Calculated properties

α-NbO₂, sulfur atom occupying an oxygen lattice site (S_O), site 16f (3 × Nb, mean bond length 2.04 Å)
functional: DD-RSH-CAM
remark: this charge state isn't settled
distance from the S atom to its nearest neighbour, Nb (charge +2): 2.35 Å
displacement of the S atom from the lattice site (charge +2): 0.12 Å
distance from the S atom to its nearest neighbour, Nb (charge 0): 2.35 Å
displacement of the S atom from the lattice site (charge 0): 0.12 Å